Computed values

cubic Mg4TiSnO8 in #216 by rigid-ion Morse (force field) → bulk modulus B0 151 GPa